Simulation summary

When a lanthanum-for-aluminum substitution (La_{Al}) in ordered In0.25Al0.75P [P-43m] (alloy with ordered site occupancies) is calculated with G₀W₀@r2SCAN + r2SCAN relaxation energies (remark: less sure for a partly filled d or f shell; the host's gap may be too narrow; not converged with the cell's size; not checked against measurements), the (+1/0) level relative to the valence band maximum is 0.08 eV.